Task: estimate the r2SCAN+rVV10 shifted to the HSE06 gap result for C9H16O4 (space group C2/c).
Answer: photon energy at which the direct absorption coefficient reaches 1 μm⁻¹ 7.29 eV, computed absorption onset relative to the band gap 0.32 eV, photon energy at which the direct absorption coefficient reaches 10 μm⁻¹ 7.85 eV, direct contribution to the absorption coefficient at 589 nm 0.00 per μm and limiting efficiency of a 0.5-micrometre-thick solar cell based on the direct absorption spectrum 0.0 %

Q: What does r2SCAN shifted to the HSE06 gap give for Sm2GaSbO7 (space group Imma) (remark: 4f levels left out)?
A: The photon energy at which the direct absorption coefficient reaches 1 μm⁻¹ is 4.47 eV, the computed absorption onset relative to the band gap is 0.30 eV, the photon energy at which the direct absorption coefficient reaches 10 μm⁻¹ is 5.46 eV, the direct contribution to the absorption coefficient at 589 nm is 0.00 per μm and the limiting efficiency of a 0.5-micrometre-thick solar cell based on the direct absorption spectrum is 0.0 %.

Q: What does r2SCAN+rVV10 shifted to the HSE06 gap give for Cs2CoTiS4 (space group Fddd)?
A: The photon energy at which the direct absorption coefficient reaches 1 μm⁻¹ is 3.40 eV, the computed absorption onset relative to the band gap is 0.17 eV, the photon energy at which the direct absorption coefficient reaches 10 μm⁻¹ is 3.60 eV, the direct contribution to the absorption coefficient at 589 nm is 0.00 per μm and the limiting efficiency of a 0.5-micrometre-thick solar cell based on the direct absorption spectrum is 2.0 %.

Task: estimate the r2SCAN+U shifted to the HSE06 gap result for Ca2CrTaO6 (space group P21/m).
Answer: photon energy at which the direct absorption coefficient reaches 1 μm⁻¹ 4.28 eV, computed absorption onset relative to the band gap 0.28 eV, photon energy at which the direct absorption coefficient reaches 10 μm⁻¹ 4.51 eV, direct contribution to the absorption coefficient at 589 nm 0.00 per μm and limiting efficiency of a 0.5-micrometre-thick solar cell based on the direct absorption spectrum 0.0 %

Task: estimate the r2SCAN+rVV10 shifted to the HSE06 gap result for C16H14N2O (space group P-1).
Answer: photon energy at which the direct absorption coefficient reaches 1 μm⁻¹ 3.94 eV, computed absorption onset relative to the band gap 0.00 eV, photon energy at which the direct absorption coefficient reaches 10 μm⁻¹ 3.99 eV, direct contribution to the absorption coefficient at 589 nm 0.00 per μm and limiting efficiency of a 0.5-micrometre-thick solar cell based on the direct absorption spectrum 0.1 %

Q: What does r2SCAN+U shifted to the HSE06 gap give for SrMn2(PO4)2 (space group P-1)?
A: The photon energy at which the direct absorption coefficient reaches 1 μm⁻¹ is 6.00 eV, the computed absorption onset relative to the band gap is 1.01 eV, the photon energy at which the direct absorption coefficient reaches 10 μm⁻¹ is 7.18 eV, the direct contribution to the absorption coefficient at 589 nm is 0.00 per μm and the limiting efficiency of a 0.5-micrometre-thick solar cell based on the direct absorption spectrum is 0.0 %.

Task: estimate the r2SCAN shifted to the HSE06 gap result for Sr2VO4Cl (space group Pbcm).
Answer: photon energy at which the direct absorption coefficient reaches 1 μm⁻¹ 5.37 eV, computed absorption onset relative to the band gap 0.07 eV, photon energy at which the direct absorption coefficient reaches 10 μm⁻¹ 5.59 eV, direct contribution to the absorption coefficient at 589 nm 0.00 per μm and limiting efficiency of a 0.5-micrometre-thick solar cell based on the direct absorption spectrum 0.0 %

Q: What does r2SCAN+rVV10 shifted to the HSE06 gap give for C20H18I2N2O6Pd (space group P-1)?
A: The photon energy at which the direct absorption coefficient reaches 1 μm⁻¹ is 3.24 eV, the computed absorption onset relative to the band gap is 0.31 eV, the photon energy at which the direct absorption coefficient reaches 10 μm⁻¹ is 3.98 eV, the direct contribution to the absorption coefficient at 589 nm is 0.00 per μm and the limiting efficiency of a 0.5-micrometre-thick solar cell based on the direct absorption spectrum is 1.7 %.

Q: What does r2SCAN+U shifted to the HSE06 gap give for CsCeSn2Cl8 (space group P-1)?
A: The photon energy at which the direct absorption coefficient reaches 1 μm⁻¹ is 5.37 eV, the computed absorption onset relative to the band gap is 1.15 eV, the photon energy at which the direct absorption coefficient reaches 10 μm⁻¹ is 6.22 eV, the direct contribution to the absorption coefficient at 589 nm is 0.00 per μm and the limiting efficiency of a 0.5-micrometre-thick solar cell based on the direct absorption spectrum is 0.0 %.

Task: estimate the r2SCAN+rVV10 shifted to the HSE06 gap result for MnGaAlSe4 (space group I-4).
Answer: photon energy at which the direct absorption coefficient reaches 1 μm⁻¹ 3.05 eV, computed absorption onset relative to the band gap 0.08 eV, photon energy at which the direct absorption coefficient reaches 10 μm⁻¹ 3.49 eV, direct contribution to the absorption coefficient at 589 nm 0.00 per μm and limiting efficiency of a 0.5-micrometre-thick solar cell based on the direct absorption spectrum 4.0 %

Q: What does r2SCAN shifted to the HSE06 gap give for Rb3CdH5 (space group I4/mcm)?
A: The photon energy at which the direct absorption coefficient reaches 1 μm⁻¹ is 4.25 eV, the computed absorption onset relative to the band gap is 0.09 eV, the photon energy at which the direct absorption coefficient reaches 10 μm⁻¹ is 5.10 eV, the direct contribution to the absorption coefficient at 589 nm is 0.00 per μm and the limiting efficiency of a 0.5-micrometre-thick solar cell based on the direct absorption spectrum is 0.0 %.

Task: estimate the r2SCAN shifted to the HSE06 gap result for Na3Sc2RhO6 (space group C2/m).
Answer: photon energy at which the direct absorption coefficient reaches 1 μm⁻¹ 4.14 eV, computed absorption onset relative to the band gap 0.16 eV, photon energy at which the direct absorption coefficient reaches 10 μm⁻¹ 4.23 eV, direct contribution to the absorption coefficient at 589 nm 0.00 per μm and limiting efficiency of a 0.5-micrometre-thick solar cell based on the direct absorption spectrum 0.0 %

Q: What does r2SCAN+U+rVV10 shifted to the HSE06 gap give for NiPt(NH3)4(C2O4)2·4H2O (space group I222)?
A: The photon energy at which the direct absorption coefficient reaches 1 μm⁻¹ is 4.92 eV, the computed absorption onset relative to the band gap is 0.30 eV, the photon energy at which the direct absorption coefficient reaches 10 μm⁻¹ is 5.79 eV, the direct contribution to the absorption coefficient at 589 nm is 0.00 per μm and the limiting efficiency of a 0.5-micrometre-thick solar cell based on the direct absorption spectrum is 0.0 %.

Q: What does r2SCAN+rVV10 shifted to the HSE06 gap give for anti-PbCl2-type cesium selenide?
A: The photon energy at which the direct absorption coefficient reaches 1 μm⁻¹ is 3.28 eV, the computed absorption onset relative to the band gap is 0.37 eV, the photon energy at which the direct absorption coefficient reaches 10 μm⁻¹ is 3.83 eV, the direct contribution to the absorption coefficient at 589 nm is 0.00 per μm and the limiting efficiency of a 0.5-micrometre-thick solar cell based on the direct absorption spectrum is 2.5 %.

Q: What does r2SCAN shifted to the HSE06 gap give for Na3LiH4 (space group Cmmm)?
A: The photon energy at which the direct absorption coefficient reaches 1 μm⁻¹ is 5.21 eV, the computed absorption onset relative to the band gap is 0.49 eV, the photon energy at which the direct absorption coefficient reaches 10 μm⁻¹ is 5.55 eV, the direct contribution to the absorption coefficient at 589 nm is 0.00 per μm and the limiting efficiency of a 0.5-micrometre-thick solar cell based on the direct absorption spectrum is 0.0 %.

Task: estimate the r2SCAN+U shifted to the HSE06 gap result for RbVF4·2H2O (space group C2/c).
Answer: photon energy at which the direct absorption coefficient reaches 1 μm⁻¹ 6.94 eV, computed absorption onset relative to the band gap 3.20 eV, photon energy at which the direct absorption coefficient reaches 10 μm⁻¹ 7.47 eV, direct contribution to the absorption coefficient at 589 nm 0.00 per μm and limiting efficiency of a 0.5-micrometre-thick solar cell based on the direct absorption spectrum 0.1 %

Task: estimate the r2SCAN shifted to the HSE06 gap result for LiPdInF6 (space group P42nm).
Answer: photon energy at which the direct absorption coefficient reaches 1 μm⁻¹ 4.23 eV, computed absorption onset relative to the band gap 0.04 eV, photon energy at which the direct absorption coefficient reaches 10 μm⁻¹ 4.35 eV, direct contribution to the absorption coefficient at 589 nm 0.00 per μm and limiting efficiency of a 0.5-micrometre-thick solar cell based on the direct absorption spectrum 0.0 %

Task: estimate the r2SCAN shifted to the HSE06 gap result for BiAsO4 (bismuth arsenate) (space group I41/amd).
Answer: photon energy at which the direct absorption coefficient reaches 1 μm⁻¹ 4.93 eV, computed absorption onset relative to the band gap 0.06 eV, photon energy at which the direct absorption coefficient reaches 10 μm⁻¹ 4.96 eV, direct contribution to the absorption coefficient at 589 nm 0.00 per μm and limiting efficiency of a 0.5-micrometre-thick solar cell based on the direct absorption spectrum 0.0 %

Task: estimate the r2SCAN+rVV10 shifted to the HSE06 gap result for HfSnF6 (space group P2/c).
Answer: photon energy at which the direct absorption coefficient reaches 1 μm⁻¹ 5.19 eV, computed absorption onset relative to the band gap 0.00 eV, photon energy at which the direct absorption coefficient reaches 10 μm⁻¹ 5.42 eV, direct contribution to the absorption coefficient at 589 nm 0.00 per μm and limiting efficiency of a 0.5-micrometre-thick solar cell based on the direct absorption spectrum 0.0 %

Task: estimate the r2SCAN+rVV10 shifted to the HSE06 gap result for Cs2Pb3Br8 (space group C2/m).
Answer: photon energy at which the direct absorption coefficient reaches 1 μm⁻¹ 4.24 eV, computed absorption onset relative to the band gap 0.32 eV, photon energy at which the direct absorption coefficient reaches 10 μm⁻¹ 4.57 eV, direct contribution to the absorption coefficient at 589 nm 0.00 per μm and limiting efficiency of a 0.5-micrometre-thick solar cell based on the direct absorption spectrum 0.0 %

Task: estimate the r2SCAN+rVV10 shifted to the HSE06 gap result for CaCl2·6H2O (space group P321).
Answer: photon energy at which the direct absorption coefficient reaches 1 μm⁻¹ 6.53 eV, computed absorption onset relative to the band gap 0.08 eV, photon energy at which the direct absorption coefficient reaches 10 μm⁻¹ 7.46 eV, direct contribution to the absorption coefficient at 589 nm 0.00 per μm and limiting efficiency of a 0.5-micrometre-thick solar cell based on the direct absorption spectrum 0.0 %

Q: What does r2SCAN shifted to the HSE06 gap give for MgAl2GeN4 (space group I-42m)?
A: The photon energy at which the direct absorption coefficient reaches 1 μm⁻¹ is 4.73 eV, the computed absorption onset relative to the band gap is 0.02 eV, the photon energy at which the direct absorption coefficient reaches 10 μm⁻¹ is 5.38 eV, the direct contribution to the absorption coefficient at 589 nm is 0.00 per μm and the limiting efficiency of a 0.5-micrometre-thick solar cell based on the direct absorption spectrum is 0.0 %.

Q: What does r2SCAN+rVV10 shifted to the HSE06 gap give for Cs4Ga2Se5 (space group P-1)?
A: The photon energy at which the direct absorption coefficient reaches 1 μm⁻¹ is 3.47 eV, the computed absorption onset relative to the band gap is 0.22 eV, the photon energy at which the direct absorption coefficient reaches 10 μm⁻¹ is 4.06 eV, the direct contribution to the absorption coefficient at 589 nm is 0.00 per μm and the limiting efficiency of a 0.5-micrometre-thick solar cell based on the direct absorption spectrum is 1.5 %.

Task: estimate the r2SCAN+U shifted to the HSE06 gap result for AgMnF4 (space group P21/c).
Answer: photon energy at which the direct absorption coefficient reaches 1 μm⁻¹ 3.04 eV, computed absorption onset relative to the band gap 0.13 eV, photon energy at which the direct absorption coefficient reaches 10 μm⁻¹ 3.25 eV, direct contribution to the absorption coefficient at 589 nm 0.00 per μm and limiting efficiency of a 0.5-micrometre-thick solar cell based on the direct absorption spectrum 3.9 %

Task: estimate the r2SCAN shifted to the HSE06 gap result for SrCaCd2F8 (space group I-4m2).
Answer: photon energy at which the direct absorption coefficient reaches 1 μm⁻¹ 7.09 eV, computed absorption onset relative to the band gap 0.61 eV, photon energy at which the direct absorption coefficient reaches 10 μm⁻¹ 7.45 eV, direct contribution to the absorption coefficient at 589 nm 0.00 per μm and limiting efficiency of a 0.5-micrometre-thick solar cell based on the direct absorption spectrum 0.0 %

Task: estimate the r2SCAN+U shifted to the HSE06 gap result for Ba2Ni7F18 (space group P-1).
Answer: photon energy at which the direct absorption coefficient reaches 1 μm⁻¹ 6.26 eV, computed absorption onset relative to the band gap 0.28 eV, photon energy at which the direct absorption coefficient reaches 10 μm⁻¹ 7.28 eV, direct contribution to the absorption coefficient at 589 nm 0.00 per μm and limiting efficiency of a 0.5-micrometre-thick solar cell based on the direct absorption spectrum 0.0 %

Task: estimate the r2SCAN+rVV10 shifted to the HSE06 gap result for K2CuTaS4 (space group Fddd).
Answer: photon energy at which the direct absorption coefficient reaches 1 μm⁻¹ 3.57 eV, computed absorption onset relative to the band gap 0.18 eV, photon energy at which the direct absorption coefficient reaches 10 μm⁻¹ 3.81 eV, direct contribution to the absorption coefficient at 589 nm 0.00 per μm and limiting efficiency of a 0.5-micrometre-thick solar cell based on the direct absorption spectrum 1.0 %

Task: estimate the r2SCAN shifted to the HSE06 gap + SOC result for YbClF (space group P4/nmm).
Answer: photon energy at which the direct absorption coefficient reaches 1 μm⁻¹ 2.81 eV, computed absorption onset relative to the band gap 0.03 eV, photon energy at which the direct absorption coefficient reaches 10 μm⁻¹ 4.05 eV, direct contribution to the absorption coefficient at 589 nm 0.00 per μm and limiting efficiency of a 0.5-micrometre-thick solar cell based on the direct absorption spectrum 6.8 %

Q: What does r2SCAN shifted to the HSE06 gap give for scheelite strontium tungstate?
A: The photon energy at which the direct absorption coefficient reaches 1 μm⁻¹ is 6.23 eV, the computed absorption onset relative to the band gap is 0.16 eV, the photon energy at which the direct absorption coefficient reaches 10 μm⁻¹ is 6.44 eV, the direct contribution to the absorption coefficient at 589 nm is 0.00 per μm and the limiting efficiency of a 0.5-micrometre-thick solar cell based on the direct absorption spectrum is 0.0 %.

Q: What does r2SCAN shifted to the HSE06 gap give for La2NSeF (space group C2/m)?
A: The photon energy at which the direct absorption coefficient reaches 1 μm⁻¹ is 3.31 eV, the computed absorption onset relative to the band gap is 0.29 eV, the photon energy at which the direct absorption coefficient reaches 10 μm⁻¹ is 3.73 eV, the direct contribution to the absorption coefficient at 589 nm is 0.00 per μm and the limiting efficiency of a 0.5-micrometre-thick solar cell based on the direct absorption spectrum is 1.9 %.

Q: What does r2SCAN+U shifted to the HSE06 gap give for Li4NiSeO6 (space group C2)?
A: The photon energy at which the direct absorption coefficient reaches 1 μm⁻¹ is 4.66 eV, the computed absorption onset relative to the band gap is 0.77 eV, the photon energy at which the direct absorption coefficient reaches 10 μm⁻¹ is 5.33 eV, the direct contribution to the absorption coefficient at 589 nm is 0.00 per μm and the limiting efficiency of a 0.5-micrometre-thick solar cell based on the direct absorption spectrum is 0.0 %.

Task: estimate the r2SCAN shifted to the HSE06 gap result for BaHg2(BO3)2 (space group P-1).
Answer: photon energy at which the direct absorption coefficient reaches 1 μm⁻¹ 3.54 eV, computed absorption onset relative to the band gap 0.77 eV, photon energy at which the direct absorption coefficient reaches 10 μm⁻¹ 4.32 eV, direct contribution to the absorption coefficient at 589 nm 0.00 per μm and limiting efficiency of a 0.5-micrometre-thick solar cell based on the direct absorption spectrum 0.8 %